r²SCAN+rVV10 predicts that the chromium niobium selenide Cr2NbSe6 (C2/m) has an energy cost of exfoliation per unit area (ΔE_exf) of 21.0 meV Å⁻², an exfoliation energy per atom of 74 meV/atom, an exfoliation energy from a more stable stacking of 24.2 meV Å⁻², a monolayer DOS at E_F of 0.31 per eV per atom and a work function W of the 2D sheet of 5.84 eV. r²SCAN+rVV10 predicts that Ag2AuS2 (I4/mmm) has an energy cost of exfoliation per unit area (ΔE_exf) of 34.8 meV Å⁻², an exfoliation energy per atom of 91 meV/atom, a monolayer DOS at E_F of 0.20 per eV per atom, a work function W of the 2D sheet of 4.94 eV and a layer thickness d (between outermost atomic centres) of 4.64 angstrom.